{"formula": "Ti₃Pt₃Ge₂Si", "sg": "P3m1, #156", "case": "-1% biaxial strain parallel to (0001)", "xc": "PET-OMat-S (machine-learned potential)", "energy relative to the unstrained cell [meV/atom]": 3.174, "mean in-plane stress, positive in tension [GPa]": -2.923}
{"formula": "Co₃Ag", "sg": "Pmmm, #47", "case": "+3% biaxial strain parallel to (001), zero out-of-plane strain", "xc": "GGA-PBEsol", "remark": "doubtful", "energy relative to the unstrained cell [meV/atom]": 26.33}
{"formula": "moissanite-6H (silicon carbide)", "case": "+1% biaxial strain parallel to (101̄0)", "xc": "PET-OMat-S (machine-learned potential)", "energy relative to the unstrained cell [meV/atom]": 3.368, "mean in-plane stress, positive in tension [GPa]": 5.071}
{"formula": "CdZnO2", "sg": "Cm", "case": "+1% uniaxial strain along [010]", "xc": "GGA-PBE", "energy relative to the unstrained cell [meV/atom]": 0.327, "uniaxial stress, positive in tension [GPa]": 0.779}
{"formula": "ordered GaP₀.₂₅As₀.₇₅", "sg": "Amm2, #38", "case": "+3.6% uniaxial deformation along [100]", "xc": "GFN1-xTB (tight binding)", "energy relative to the unstrained cell [meV/atom]": 7.214, "uniaxial stress, positive in tension [GPa]": 2.677}
{"formula": "CdHgTe2", "sg": "P4/mmm", "case": "+1.5% uniaxial strain along [001]", "xc": "PET-OMat-S (machine-learned potential)", "energy relative to the unstrained cell [meV/atom]": 1.259, "uniaxial stress, positive in tension [GPa]": 0.904}
{"formula": "NaCl-type yttrium monoselenide", "case": "-2% biaxial strain parallel to (001)", "xc": "MACE-MPA-0 (machine-learned potential)", "energy relative to the unstrained cell [meV/atom]": 13.13, "mean in-plane stress, positive in tension [GPa]": -4.611}
{"formula": "ordered RuGe₀.₇₅Sn₀.₂₅", "sg": "R3, #146", "case": "+0.8% biaxial strain parallel to (0001)", "xc": "vdW-DF-cx", "energy relative to the unstrained cell [meV/atom]": 1.912, "mean in-plane stress, positive in tension [GPa]": 2.500}
{"formula": "SrAuAs", "sg": "P6₃/mmc, #194", "case": "+3% biaxial strain parallel to (101̄0)", "xc": "r²SCAN", "energy relative to the unstrained cell [meV/atom]": 15.13, "mean in-plane stress, positive in tension [GPa]": 3.058}
{"formula": "W₂MoO₉", "sg": "Cmmm, #65", "case": "-0.8% biaxial strain parallel to (100)", "xc": "GGA-PBE", "energy relative to the unstrained cell [meV/atom]": 3.146, "mean in-plane stress, positive in tension [GPa]": -3.823}
{"formula": "RuCo₄Ni₂", "sg": "Cm, #8", "case": "+1.6% biaxial strain parallel to (010), zero out-of-plane strain", "xc": "GGA-PBEsol", "remark": "doubtful", "energy relative to the unstrained cell [meV/atom]": 8.194}
{"formula": "Zr₂CSn MAX phase", "sg": "P6₃/mmc, #194", "case": "-0.8% uniaxial deformation along [112̄0]", "xc": "PET-MAD-S 1.6 (machine-learned potential)", "energy relative to the unstrained cell [meV/atom]": 0.722, "uniaxial stress, positive in tension [GPa]": -1.563}
{"formula": "Sr₂PbHf₃O₉", "sg": "P4/mmm, #123", "case": "under +3.6% shear between [100] and [001]", "xc": "GGA-PBE", "energy relative to the unstrained cell [meV/atom]": 4.502, "shear stress [GPa]": 2.822}
{"formula": "Mg₂GeSiO₆", "sg": "Cc, #9", "case": "under uniaxial strain of +3.6% in the [010] direction, other dimensions fixed", "xc": "SevenNet-l3i5 (machine-learned potential)", "energy relative to the unstrained cell [meV/atom]": 5.680, "uniaxial stress, positive in tension [GPa]": 4.039}
{"formula": "In₂Ga₅N₇", "sg": "I4̄m2, #119", "case": "+0.8% biaxial strain parallel to (001)", "xc": "SevenNet-0+D3(BJ) (machine-learned potential)", "energy relative to the unstrained cell [meV/atom]": 0.911, "mean in-plane stress, positive in tension [GPa]": 1.435}
{"formula": "IrPtCu9Al", "sg": "Imm2", "case": "-4.5% biaxial strain in the (001) plane, other dimensions held", "xc": "MACE-MPA-0 (machine-learned potential)", "energy relative to the unstrained cell [meV/atom]": 59.62, "mean in-plane stress, positive in tension [GPa]": -19.32}
{"formula": "tetrairon nitride", "sg": "Pm3̄m, #221", "case": "-0.5% uniaxial deformation along [001]", "xc": "SevenNet-0 (machine-learned potential)", "energy relative to the unstrained cell [meV/atom]": 0.293, "uniaxial stress, positive in tension [GPa]": -1.867}
{"formula": "rutile SnO2", "sg": "P42/mnm", "case": "-1% biaxial strain in the (001) plane", "xc": "GGA-PBEsol", "energy relative to the unstrained cell [meV/atom]": 2.494, "mean in-plane stress, positive in tension [GPa]": -2.974}
{"formula": "AlGaMgO₄", "sg": "R3m, #160", "case": "+1.2% biaxial strain parallel to (112̄0)", "xc": "GGA-PBEsol", "energy relative to the unstrained cell [meV/atom]": 2.035, "mean in-plane stress, positive in tension [GPa]": 2.812}
{"formula": "Mg₃B₂O₆", "sg": "Pnnm, #58", "case": "+0.75% biaxial strain parallel to (010)", "xc": "GGA-PBEsol", "energy relative to the unstrained cell [meV/atom]": 0.839, "mean in-plane stress, positive in tension [GPa]": 2.329}
{"formula": "ordered Si₀.₅Ge₀.₅", "sg": "P6̄m2, #187", "case": "+0.8% biaxial strain parallel to (0001)", "xc": "Tersoff (force field)", "energy relative to the unstrained cell [meV/atom]": 1.683, "mean in-plane stress, positive in tension [GPa]": 1.565}
{"formula": "Ti₃GeO₈", "sg": "Cmmm, #65", "case": "-1.2% biaxial strain parallel to (010)", "xc": "rigid-ion Morse (force field)", "energy relative to the unstrained cell [meV/atom]": 5.326, "mean in-plane stress, positive in tension [GPa]": -7.134}
{"formula": "FeCoNi₂", "sg": "Cm, #8", "case": "+2% biaxial strain parallel to (001)", "xc": "MACE-MPA-0 (machine-learned potential)", "energy relative to the unstrained cell [meV/atom]": 7.636, "mean in-plane stress, positive in tension [GPa]": 5.220}
{"formula": "strontium hafnate", "sg": "Imma, #74", "case": "+3% biaxial strain parallel to (001)", "xc": "PET-MAD-S 1.6 (machine-learned potential)", "energy relative to the unstrained cell [meV/atom]": 21.86, "mean in-plane stress, positive in tension [GPa]": 8.252}